DFT results

TPSS predicts that H_{i}^0 in Mo3TaS8 (space group P-6m2) (36-atom cell) has a DOS near EF (about ±0.4 eV) of 0.282 states/eV per atom.

vdW-DF gives NiPt7 (space group P4/mmm) (far pair) a DOS near EF (about ±0.4 eV) of 1.577 states/eV per atom, a spin polarization near EF of -14.63 %, a total spin magnetic moment of the cell of 3.065 Bohr magnetons and a largest on-site spin moment of 0.696 Bohr magnetons.

PBEsol gives Bi_{Si} (next to 4 C) in ordered Si1.5Ge0.5C (space group I-4m2) (1 in 15) a DOS near EF (about ±0.4 eV) of 0.242 states/eV per atom.

LAK gives Li_{Cd}^0 in CdAg2Li (space group Fm-3m) (32-atom cell) a DOS near EF (about ±0.4 eV) of 0.299 states/eV per atom.

PBEsol predicts that W_{Ti}^0 (site 1 of 2) in WTaTi2N2 (space group P4mm) (24-atom cell) has a DOS near EF (about ±0.4 eV) of 0.695 states/eV per atom.

LAK gives Ti2TaMoC4 (space group Cm) a DOS near EF (about ±0.4 eV) of 0.330 states/eV per atom.

PBE gives Vac_{Ge}^0 (10-fold site) in alpha-MoGe2 (24-atom cell) a DOS near EF (about ±0.4 eV) of 0.458 states/eV per atom.

LDA gives SnSi2Ge3 (space group P3m1) a DOS near EF (about ±0.4 eV) of 0.065 states/eV per atom, a polycrystalline shear modulus in the Voigt-Reuss-Hill approximation of 49.59 GPa, a VRH Young's modulus of 121.2 GPa, a C11 of 142.9 GPa, a C12 of 40.04 GPa and a C13 of 32.51 GPa.

PBE gives Si_{P} in Ga3NPAs (space group P3m1) (1 in 4) a DOS near EF (about ±0.4 eV) of 0.149 states/eV per atom.

PBE predicts that S_{P} (9-fold site) in CuPdP (space group P-62m) (16.7% S) has a DOS near EF (about ±0.4 eV) of 0.420 states/eV per atom.

PBE gives Nb_{Ta} in WTaCN (space group Pmm2) (12.5% Nb) a DOS near EF (about ±0.4 eV) of 0.105 states/eV per atom.

r2SCAN predicts that NiCoB (space group Ima2) has a DOS near EF (about ±0.4 eV) of 0.747 states/eV per atom, a spin polarization near EF of -53.96 % and a largest on-site spin moment of 1.326 Bohr magnetons.

PBEsol gives a neutral Si vacancy (site 4 of 5) in W3MoGeSi7 (space group Pmm2) (24-atom cell) a DOS near EF (about ±0.4 eV) of 0.345 states/eV per atom.

PBE predicts that a neutral Nb vacancy in NbGe3 (space group Pm-3n) (32-atom cell) has a DOS near EF (about ±0.4 eV) of 0.852 states/eV per atom.

PBE predicts that Cu_{Be}^0 (12-fold site) in AlCuBe4 (space group Cm) (under -4.5% of biaxial strain in the (110) plane, 36-atom cell) has a DOS near EF (about ±0.4 eV) of 0.164 states/eV per atom.

PBE predicts that Sb_{As} (next to 2 Hf and 4 Mo) in MoHfAs2 (space group Imm2) (1 in 18) (remark: doubtful: the average over energy may be far from the value at the Fermi level itself, and can even change the other way) has a DOS near EF (about ±0.4 eV) of 0.276 states/eV per atom.

LDA predicts that Br_{S} (site 3 of 4) in W3NbS8 (space group Pmm2) (1 in 16) (remark: doubtful) has a DOS near EF (about ±0.4 eV) of 0.142 states/eV per atom.

PBEsol predicts that WThB4 (space group Cmmm) has a DOS near EF (about ±0.4 eV) of 0.311 states/eV per atom.

LDA predicts that In2BiP (space group P4mm) has a DOS near EF (about ±0.4 eV) of 0.310 states/eV per atom.

r²SCAN+rVV10 gives Pb_{Sn} in SnCd6Sb (space group P4/mmm) (1 in 4) (remark: doubtful) a DOS near EF (about ±0.4 eV) of 0.298 states/eV per atom.

PW91 gives F_{N} (next to 3 Nb and 3 Ta) in Nb2TaN3 (space group P2_1/m) (16.7% F) a DOS near EF (about ±0.4 eV) of 0.429 states/eV per atom.

revPBE gives SnCu2Ag (space group Pmm2) a DOS near EF (about ±0.4 eV) of 0.267 states/eV per atom.

vdW-DF-cx gives Vac_{W}^0 in W2B (space group I4/mcm) (24-atom cell) a DOS near EF (about ±0.4 eV) of 0.490 states/eV per atom.

PBEsol gives a vanadium atom occupying a Ti lattice site in HfTiCN (space group I-4m2) (1 in 8) a DOS near EF (about ±0.4 eV) of 0.301 states/eV per atom.

r2SCAN gives ordered Hf0.5Zr0.5W2 (space group F-43m) a DOS near EF (about ±0.4 eV) of 0.424 states/eV per atom.

vdW-DF-cx gives Cu6GaSn (space group P-6m2) a DOS near EF (about ±0.4 eV) of 0.299 states/eV per atom.

r2SCAN gives Nb_{Zr}^0 (next to 6 N) in Nb3Zr2CN4 (space group Cm) (30-atom cell) a DOS near EF (about ±0.4 eV) of 0.329 states/eV per atom.

PBE predicts that Vac_{Co}^0 in B2 FeCo (32-atom cell) has a DOS near EF (about ±0.4 eV) of 0.614 states/eV per atom, a spin polarization near EF of -52.59 %, a total spin magnetic moment of the cell of 71.33 Bohr magnetons and a largest on-site spin moment of 2.910 Bohr magnetons.

PBE predicts that Vac_{N}^0 (site 2 of 4) in ordered W0.5Mo0.5N (space group P3m1) (32-atom cell) has a DOS near EF (about ±0.4 eV) of 0.403 states/eV per atom.

r2SCAN gives WGeSi (space group I4mm) a DOS near EF (about ±0.4 eV) of 0.164 states/eV per atom.

PBEsol predicts that O_{N} (next to 4 Hf and 2 Zr) in ordered Hf0.5Zr0.5N (space group Pmma) (1 in 16) has a DOS near EF (about ±0.4 eV) of 0.253 states/eV per atom.

PBE+D3 gives S_{P} in K4PCl (space group R-3m) (1 in 4) a DOS near EF (about ±0.4 eV) of 0.121 states/eV per atom.